First-principles data

With r2SCAN, we obtain for the (11$\bar{2}$2) face of Mn-Fe-Ga compound MnFe$_{4}$Ga (P$\bar{3}$m1) a surface energy of 2.3 J/m2.